regular silicon-silicon bond near the interface of SiO₂ with (001) silicon (structural model 2), 1.9 Å into the Si from interface 1, total charge 0, reaction: Si-Si + HCl → Si-Cl + H-Si | r2SCAN + transition-state theory with a kT/h prefactor (remark: one path at one site in one model; not checked against measurements) | log10 of the ZPE-corrected forward rate constant in s⁻¹ at 125 °C 3.8 | log10 of the ZPE-corrected forward rate constant in s⁻¹ at 400 °C 7.7 | zero-point-corrected log10 of the reverse reaction rate in s⁻¹ at 125 °C -3.2 | zero-point-corrected log10 of the reverse reaction rate in s⁻¹ at 400 °C 3.6
threefold-coordinated Si atom bonded to two Si and one O, close to the HfSiO₄/Si(001) interface, 0.7 Å into the Si from interface 1, the upper (001) face of Si against HfSiO4, total charge 0, reaction: Si-H + HF → Si-F + H2 | r2SCAN+rVV10 + transition-state theory with a kT/h prefactor (remark: one path at one site in one model; not checked against measurements) | log10 of the ZPE-corrected forward rate constant in s⁻¹ at 125 °C 8.6 | log10 of the ZPE-corrected forward rate constant in s⁻¹ at 400 °C 10.6 | zero-point-corrected log10 of the reverse reaction rate in s⁻¹ at 125 °C -5.3 | zero-point-corrected log10 of the reverse reaction rate in s⁻¹ at 400 °C 2.4
a Si dangling bond (backed by three Si) near the interface of HfO2 on Si(001), 0.6 Å into the Si from interface 1, the upper (001) face of Si against HfO2, total charge 0, reaction: Si-H + NH3 → Si-NH2 + H2 | r2SCAN + transition-state theory with a kT/h prefactor (remark: one path at one site in one model; the bonds that change differ from those named; not checked against measurements) | log10 of the ZPE-corrected forward rate constant in s⁻¹ at 125 °C 9.5 | log10 of the ZPE-corrected forward rate constant in s⁻¹ at 400 °C 11.1 | zero-point-corrected log10 of the reverse reaction rate in s⁻¹ at 125 °C 5.2 | zero-point-corrected log10 of the reverse reaction rate in s⁻¹ at 400 °C 8.6
Si dangling bond back-bonded to three C atoms near the SiO₂/4H-SiC(11̄00) interface, 0.2 Å into the 4H-SiC from interface 1, total charge 0, reaction: Si• + H2O → Si-OH + H | r2SCAN + transition-state theory with a kT/h prefactor (remark: one path at one site in one model; not checked against measurements) | log10 of the ZPE-corrected forward rate constant in s⁻¹ at 125 °C 2.3 | log10 of the ZPE-corrected forward rate constant in s⁻¹ at 400 °C 6.9
SiO₂ on Si₀.₅Ge₀.₅(001) coherently strained to Si, Si dangling bond (backed by two Si and one Ge, a centre of the Pb family) near the interface, 0.9 Å into the Si0.5Ge0.5 from interface 1, total charge 0, reaction: Si• + HF → Si-F + H | HSE06 + transition-state theory with a kT/h prefactor (remark: one path at one site in one model; the released atom ends up bonded, not free; an end point may not be fully relaxed; more than one step, with one saddle converged; not checked against measurements) | log10 of the ZPE-corrected forward rate constant in s⁻¹ at 125 °C -2.4 | log10 of the ZPE-corrected forward rate constant in s⁻¹ at 400 °C 4.1
SiO₂ on Si₀.₇₅Ge₀.₂₅(001) coherently strained to Si, Si dangling bond (backed by two Si and one Ge, a model of the Pb1 centre) near the interface, 1.0 Å into the Si0.75Ge0.25 from interface 1, total charge 0, reaction: Si-H → H in one of that atom's back bonds | HISS + transition-state theory with a kT/h prefactor (remark: one path at one site in one model; the same calculation in HSE06 missed its lab check) | log10 of the ZPE-corrected forward rate constant in s⁻¹ at 125 °C -13.7 | log10 of the ZPE-corrected forward rate constant in s⁻¹ at 400 °C -2.6